Simulation summary

Compound, Theory, Remark, ΔrE for separately adsorbed species [eV]
the reaction SiHOCH3* → SiOCH3* + H* on Si-terminated ZrSi2(021) (axes c < a < b), optB88-vdW//rev-vdW-DF2, not checked against measurements, -0.53